Simulation summary

Formula; Functional; Remark; Result
In adatom on Ag(111); transition-state theory on RPBE with r²SCAN+rVV10's prefactor; "the same calculation in r2SCAN+rVV10 missed its lab check on barriers; only a scale, as the barrier is under 3 kT"; "Γ_hop per path in the easiest direction at 25 °C 3.7e+11 s⁻¹; Γ_hop per path in the easiest direction at 100 °C 4.3e+11 s⁻¹; Γ_hop per path in the easiest direction at 250 °C 5.2e+11 s⁻¹; Γ_hop per path in the easiest direction at 400 °C 5.7e+11 s⁻¹"
Pb adatom on Hf(0001); transition-state theory on r²SCAN+rVV10 with PBEsol's prefactor; "this method missed its lab check on barriers; the slab's magnetism may be an artefact"; "Γ_hop per path in the easiest direction at 25 °C 2.2e+09 s⁻¹; Γ_hop per path in the easiest direction at 100 °C 7.7e+09 s⁻¹; Γ_hop per path in the easiest direction at 250 °C 3.3e+10 s⁻¹"
Fe adatom on Pd(111); transition-state theory on RPBE with PBEsol's prefactor; "the same calculation in r2SCAN+rVV10 missed its lab check on barriers; the slab's magnetism may be an artefact"; "Γ_hop per path in the easiest direction at 25 °C 1.7e+10 s⁻¹; Γ_hop per path in the easiest direction at 100 °C 5e+10 s⁻¹"
Re adatom on single-layer 1T-ZrS2; transition-state theory on PBEsol; "the same calculation in r2SCAN+rVV10 missed its lab check on barriers; the prefactor is assumed, and may be tenfold off"; "Γ_hop per path in the easiest direction at 25 °C 0.53 s⁻¹; Γ_hop per path in the easiest direction at 100 °C 280 s⁻¹; Γ_hop per path in the easiest direction at 250 °C 390000 s⁻¹; Γ_hop per path in the easiest direction at 400 °C 2.3e+07 s⁻¹"
a single Pt adatom on Cu(110) under 3% of biaxial tension; transition-state theory on RPBE with r²SCAN+rVV10's prefactor; "not checked against measurements; the adatom is metastable, as it's lower once it enters or rearranges the surface"; "Γ_hop per path in the easiest direction at 25 °C 110000 s⁻¹; Γ_hop per path in the easiest direction at 100 °C 3.1e+06 s⁻¹; Γ_hop per path in the easiest direction at 250 °C 1.4e+08 s⁻¹; Γ_hop per path in the easiest direction at 400 °C 1.1e+09 s⁻¹"
a single Au adatom on monolayer WS2 under 3% of biaxial tension; transition-state theory on HSE06//r²SCAN+rVV10; "the same calculation in r2SCAN+rVV10 missed its lab check on barriers; the prefactor is assumed, and may be tenfold off; only a scale, as the barrier is under 3 kT"; "Γ_hop per path in the easiest direction at 100 °C 4.6e+11 s⁻¹; Γ_hop per path in the easiest direction at 250 °C 1.4e+12 s⁻¹; Γ_hop per path in the easiest direction at 400 °C 2.9e+12 s⁻¹"
a single Y adatom on Rh(100); transition-state theory on RPBE with r²SCAN+rVV10's prefactor; the same calculation in r2SCAN+rVV10 missed its lab check on barriers; "Γ_hop per path in the easiest direction at 25 °C 19000 s⁻¹; Γ_hop per path in the easiest direction at 100 °C 750000 s⁻¹; Γ_hop per path in the easiest direction at 250 °C 5.2e+07 s⁻¹; Γ_hop per path in the easiest direction at 400 °C 5.4e+08 s⁻¹"
F adatom on Au(100); transition-state theory on r²SCAN+rVV10; this method missed its lab check on barriers; "Γ_hop per path in the easiest direction at 25 °C 2.5e+10 s⁻¹; Γ_hop per path in the easiest direction at 100 °C 7e+10 s⁻¹; Γ_hop per path in the easiest direction at 250 °C 2.3e+11 s⁻¹"
single Co adatom on Ir-substituted Ta(110) (Ir in 1/4 of the top layer); transition-state theory on PBEsol with r²SCAN+rVV10's prefactor; "not checked against measurements; the added element's arrangement is assumed"; "Γ_hop per path in the easiest direction at 25 °C 0.20 s⁻¹; Γ_hop per path in the easiest direction at 100 °C 99 s⁻¹; Γ_hop per path in the easiest direction at 250 °C 110000 s⁻¹; Γ_hop per path in the easiest direction at 400 °C 5.7e+06 s⁻¹"
Na adatom on single-layer 1T-SnS2; transition-state theory on r²SCAN+rVV10; "this method missed its lab check on barriers; may depend on the cell and k-mesh; only a scale, as the barrier is under 3 kT"; "Γ_hop per path in the easiest direction at 250 °C 1.9e+11 s⁻¹; Γ_hop per path in the easiest direction at 400 °C 3.3e+11 s⁻¹"
a single Sb adatom on Mg(0001); transition-state theory on r²SCAN+rVV10; "this method missed its lab check on barriers; only a scale, as the barrier is under 3 kT"; "Γ_hop per path in the easiest direction at 250 °C 1.6e+11 s⁻¹; Γ_hop per path in the easiest direction at 400 °C 2.7e+11 s⁻¹"
isolated Ti atom on a MoS2 monolayer under 3% in-plane biaxial tensile strain; transition-state theory on r²SCAN+rVV10; "this method missed its lab check on barriers; may depend on the cell and k-mesh; functionals disagree on its spin"; "Γ_hop per path in the easiest direction at 25 °C 570000 s⁻¹; Γ_hop per path in the easiest direction at 100 °C 1.4e+07 s⁻¹; Γ_hop per path in the easiest direction at 250 °C 5.3e+08 s⁻¹; Γ_hop per path in the easiest direction at 400 °C 4e+09 s⁻¹"